DFT results

| compound | space group | case | expt. | method | remark | result |
|---|---|---|---|---|---|---|
| LiHf2N3 | P-3m1 | - | - | r²SCAN | - | directionally averaged lattice thermal conductivity κ_L at 300 K 14.47 W m⁻¹ K⁻¹; κ_L (⊥ c, 300 K) 18.51 W m⁻¹ K⁻¹; lattice thermal conductivity in the c direction at 300 K 6.404 W m⁻¹ K⁻¹; average lattice thermal conductivity of the isotopically pure crystal at 300 K 14.59 W m⁻¹ K⁻¹ |
| LaScSe2 | R3m, rhombohedral | using the YScSe2 cell parameters | - | PBEsol | - | phonon-limited basal-plane resistivity at 300 K 20.95 uOhm cm; phonon-limited resistivity along the c axis at 300 K 39.34 uOhm cm; electron-phonon coupling constant λ 0.151; electronic mean free path ℓ at 300 K 13.13 nm |
| Co4PtNi | P6/mmm | - | - | HSE06 | doubtful: the run may have ended in a false, metastable or unconverged electronic or spin state; without LO-TO splitting | highest Γ-point phonon frequency 283 cm-1 |
| TiAg2Zn | I4/mmm, tetragonal | - | - | HSE06 | - | density of states within about 0.2 eV of the Fermi energy 0.385 states/eV per atom; mean magnitude of the group velocity on the Fermi surface 5.340 10⁵ m/s |
| Cd3Sc3As3SeS2 | Cm | - | - | PBE0 | - | mean atomic volume 27.5 A^3/atom |
| Li2SrGeS4 | I-42m | - | - | HSE06+BSE | - | refractive index n at 589 nm with electron-hole interaction 2.344 |
| wurtzite indium mononitride | P6_3mc, hexagonal | [11-20] axis strained uniaxially by -1.6% | unstrained InN (P63mc): band gap = 0.7 eV (300 K, direct) | HSE06 | - | calculated minimum vertical band gap 0.692 eV; E_strained − E_unstrained 1.726 meV/atom; σ_uniaxial (tensile > 0) -2.833 GPa |
| plattnerite (plumbic oxide) | - | [100] axis strained uniaxially by -0.75% | - | r²SCAN | - | E_strained − E_unstrained 0.148 meV/atom; σ_uniaxial (tensile > 0) -0.460 GPa |